{"formula": "Pd_2/GaAs(110) (clean surface)", "case": "adsorption only, no surface reaction", "xc": "PBEsol", "remark": "the same calculation in r2SCAN+rVV10 missed its lab check; an atom lies within the surface", "energy change on going from the flat-lying to the heaped or upright form [eV]": 0.92}